DFT results

r2SCAN+U run on Eu2UF8 (space group I4/mmm) finished: nearest neighbours (U–F) = 2.38 Å, nearest neighbours (Eu–F) = 2.45 Å
r2SCAN+rVV10 run on C6H8N2O (space group P21/c) finished: nearest neighbours (H–N) = 1.05 Å, nearest neighbours (C–H) = 1.09 Å, nearest neighbours (C–O) = 1.25 Å, nearest neighbours (C–N) = 1.31 Å
r²SCAN run on Sr2PuHfO6 (space group C2/m) finished: nearest neighbours (Hf–O) = 2.08 Å, nearest neighbours (Pu–O) = 2.22 Å, nearest neighbours (Sr–O) = 2.52 Å
r2SCAN+rVV10 run on SrLaAgS3 (space group Pnma, orthorhombic) finished: nearest neighbours (Ag–S) = 2.55 Å, nearest neighbours (La–S) = 2.87 Å, nearest neighbours (Sr–S) = 3.02 Å
r2SCAN+U+rVV10 run on RbYVBr6 (space group P-31c, trigonal) finished: nearest neighbours (V–Br) = 2.66 Å, nearest neighbours (Y–Br) = 2.79 Å, nearest neighbours (Rb–Br) = 3.36 Å
r²SCAN run on Ta2Cr4Si5 (space group Ibam) finished: nearest neighbours (Cr–Si) = 2.34 Å, nearest neighbours (Si–Si) = 2.34 Å, nearest neighbours (Cr–Cr) = 2.42 Å, nearest neighbours (Ta–Si) = 2.57 Å
r²SCAN run on Sr2PtCu (space group P2_1/m, monoclinic) finished: nearest neighbours (Pt–Cu) = 2.58 Å, nearest neighbours (Sr–Cu) = 3.09 Å
r2SCAN+rVV10 run on SrSb5 (space group C2/m, monoclinic) finished: nearest neighbours (Sb–Sb) = 2.86 Å, nearest neighbours (Sr–Sb) = 3.30 Å
r2SCAN+rVV10 run on C12H14N2O6S (space group C2/c, monoclinic) finished: nearest neighbours (C–H) = 1.08 Å, nearest neighbours (C–O) = 1.21 Å, nearest neighbours (C–C) = 1.39 Å, nearest neighbours (C–N) = 1.40 Å, nearest neighbours (O–S) = 1.42 Å
r²SCAN run on Sc3Co (space group Cmcm, orthorhombic) finished: nearest neighbours (Sc–Co) = 2.58 Å
r²SCAN run on Sr3MgAl8 (space group R3m) finished: nearest neighbours (Al–Al) = 2.81 Å, nearest neighbours (Mg–Al) = 3.27 Å, nearest neighbours (Sr–Al) = 3.29 Å
r2SCAN+rVV10 run on C23H30O9 (space group P1) finished: nearest neighbours (C–H) = 1.09 Å, nearest neighbours (C–O) = 1.21 Å, nearest neighbours (C–C) = 1.34 Å
r2SCAN+rVV10 run on SnF4 (space group Ccce, orthorhombic) finished: nearest neighbours (Sn–F) = 2.07 Å
r²SCAN run on BaHg2TcF8 (space group P-1, triclinic) finished: nearest neighbours (Tc–F) = 1.93 Å, nearest neighbours (Hg–F) = 2.10 Å, nearest neighbours (Ba–F) = 2.73 Å
r2SCAN+rVV10 run on C15H9Cl2NO3 (space group P-1, triclinic) finished: nearest neighbours (C–H) = 1.08 Å, nearest neighbours (C–O) = 1.23 Å, nearest neighbours (O–N) = 1.23 Å, nearest neighbours (C–C) = 1.35 Å, nearest neighbours (C–Cl) = 1.73 Å
r2SCAN+rVV10 run on Gd2H2BrCl3 (space group P3m1) finished: nearest neighbours (Gd–H) = 2.20 Å, nearest neighbours (Gd–Cl) = 2.80 Å, nearest neighbours (H–Br) = 2.92 Å
r²SCAN run on Lu2Os2Si2C (space group C2/m, monoclinic) finished: nearest neighbours (Os–C) = 1.88 Å, nearest neighbours (Os–Si) = 2.37 Å, nearest neighbours (Lu–C) = 2.60 Å
r2SCAN+rVV10 run on Y6PtAs2Te3 (space group C2/m, monoclinic) finished: nearest neighbours (Y–Pt) = 2.80 Å, nearest neighbours (Y–As) = 2.85 Å, nearest neighbours (Y–Te) = 3.10 Å
r²SCAN run on FrSi(P2O7)F (space group P2_1, monoclinic) finished: nearest neighbours (P–O) = 1.48 Å, nearest neighbours (Si–F) = 1.67 Å, nearest neighbours (Fr–F) = 3.11 Å
r2SCAN+rVV10 run on C10H6CuN6O8 (space group P-1) finished: nearest neighbours (C–H) = 1.07 Å, nearest neighbours (O–N) = 1.22 Å, nearest neighbours (C–O) = 1.25 Å, nearest neighbours (N–N) = 1.29 Å, nearest neighbours (C–N) = 1.32 Å, nearest neighbours (C–C) = 1.38 Å
r²SCAN run on La2Pt9In (space group Cmmm, orthorhombic) finished: nearest neighbours (Pt–In) = 2.72 Å, nearest neighbours (Pt–Pt) = 2.72 Å, nearest neighbours (La–Pt) = 3.09 Å
r²SCAN run on PdTa4S8 (space group P63/mmc) finished: nearest neighbours (Ta–S) = 2.45 Å, nearest neighbours (Pd–S) = 2.52 Å
r²SCAN run on ZnGeN2 (space group P2_1/c, monoclinic) finished: nearest neighbours (Ge–N) = 1.85 Å, nearest neighbours (Zn–N) = 1.98 Å
r2SCAN+U run on LiVF4 (space group P2_1/c, monoclinic) finished: nearest neighbours (V–F) = 1.88 Å, nearest neighbours (Li–F) = 2.03 Å